α-cristobalite SiO2(101) with 4.9 F atoms per nm², ligand transfer F* + Ga(NMe2)3 → NMe2* + GaF(NMe2)2, which hands NMe2 to a top Si atom (originally bonded to 3 O and 1 F), 1.63 nm² cell by r²SCAN+rVV10 (remark: not checked against measurements) → initial-state adsorption energy E_ads (negative values indicate binding) -0.69 eV, reaction energy from the separated reactants to the separated products -0.04 eV, reaction energy before product desorption, relative to the separated reactants -0.73 eV, desorption energy of the gaseous reaction product 0.69 eV
H-terminated Ge(001)-(2×1) except at the reaction site, reaction BCl3(g) → BCl2* + Cl* (dissociative adsorption) at the two atoms of one dimer (bare Ge and bare Ge), 2.56 nm² cell by HSE06-D3(BJ)//r²SCAN+rVV10 (remark: not checked against measurements) → binding energy before reaction (negative if bound) -0.88 eV, reaction energy ΔE, separated reactants → product -1.73 eV